Within rev-vdW-DF2//r²SCAN+rVV10, the reaction O-H* + SiHMe(OEt)2 → O-SiHMe(OEt)* + EtOH (first ligand exchange) on α-cristobalite SiO2(101) at a hydroxyl coverage of 4.9 nm⁻² (one OH per silanol Si) (simulation cell of area 1.63 nm²) (remark: not checked against measurements) is found to have a binding energy of the reactant to the surface (negative if bound) of -0.99 eV, a ΔE from infinitely separated reactants to infinitely separated products of -0.55 eV, an energy of the separated products relative to the separated reactants for the best site identified of -0.63 eV, an energy of the adsorbed products relative to the separated reactants, prior to desorption of -0.97 eV and a desorption energy of the gaseous byproduct of 0.42 eV.